Calculated properties

1. Zr3Zn2Al4 in C2/m: r2SCAN CIE L* 74, CIELAB a* 1, CIELAB b* 4, metric chroma C*ab 4
2. Ba6RhN2Br3 in C2/m: r2SCAN+rVV10 shifted to the HSE06 gap n(0) 2.60, optical dielectric constant 6.74, real part of the complex refractive index at 589 nm 3.25, zero-frequency electronic birefringence Δn(0) 0.129, optical birefringence at 589 nm 0.586, direct absorption onset at α = 1 μm⁻¹ 1.94 eV
3. Ag7Au3Sb in P3m1: r2SCAN main component Vzz of the EFG tensor at Sb 5.42 ×10²¹ V/m², ηQ(Sb) 0.00, magnitude of e²qQ/h at the Sb site 71.2 MHz, highest Sb NQR frequency 21.4 MHz
4. La₄Cu₃In in Pmm2: r2SCAN dNN(Cu–Cu) 2.49 Å, Cu–In nearest-neighbor distance 2.63 Å, La–Cu nearest-neighbor distance 2.82 Å
5. GdReB4 in Pbam: r2SCAN magnetization M 0.00 μ_B/atom
6. Rb₃TaTe₂Se₂ in Fmm2: r2SCAN+rVV10 E above hull 29 meV per atom, atomisation energy per atom 3.79 eV atom⁻¹, mass density 4.54 g/cc, formation energy with SOC -1.133 eV atom⁻¹
7. BaPt₅ in P6/mmm: r2SCAN N(EF) 0.50 per eV per atom
8. SrAg2SnSe2S2 in C2: r2SCAN+rVV10 calculated direct band gap 0.85 eV, calculated band gap in the presence of spin-orbit coupling 0.35 eV
9. Rb₃ZnBr₆ in Cmc2₁: r2SCAN+rVV10 N(EF) 0.055 per eV per atom
10. Na₆O(PO₄)Br in F4̄3m: r2SCAN shifted to the HSE06 gap n(0) 1.55, optical dielectric constant 2.41, real part of the complex refractive index at 589 nm 1.58, constringence 35, direct absorption onset at α = 1 μm⁻¹ 4.05 eV, calculated onset energy in excess of the band gap Eg 0.08 eV
11. BaCaMg₂Ge₂ in P3̄m1: r2SCAN CIE L* 74, CIELAB a* 2, CIELAB b* 0.00, metric chroma C*ab 2
12. AgCuPSe₄ in I4̄: r2SCAN+rVV10 imaginary part of the interband dielectric function at 3 eV 3.3, imaginary part of the interband dielectric function at 5 eV 6.4